* HfN [Fm-3m], tungsten diffusion via vacancies, on Hf's site, paired with a vacancy of Hf: RPBE on r2SCAN geometries (remark: not checked against measurements; activation energies built on it missed their lab check) migration energy for three-dimensional diffusion 3.98 eV, maximum saddle-point energy of the dopant-moving jumps, with the lowest dopant–vacancy pair as zero 3.98 eV